Simulation summary

SrAu2GaAl in I-4m2, tetragonal, constrained to the SrPt2GaAl lattice; r2SCAN+rVV10; density of states within about 0.2 eV of the Fermi level: 0.452 states/eV per atom
Ta2MoOs in Fm-3m, cubic, biaxial ε∥ = +1.5%, (111) plane; LDA; density of states within about 0.2 eV of the Fermi level: 0.285 states/eV per atom; mean Fermi velocity: 4.681 10⁵ m/s
CrFe5Al2 in I4/mmm, tetragonal, +2.4% [001] uniaxial strain; WC; density of states within about 0.2 eV of the Fermi level: 0.920 states/eV per atom; spin polarisation near the Fermi level: 35.67 %; largest spin moment on one atom: 2.172 μB
Sr4RhAg3 in R-3m, rhombohedral, constrained to the Ca4RhAg3 lattice; mBEEF; density of states within about 0.2 eV of the Fermi level: 0.514 states/eV per atom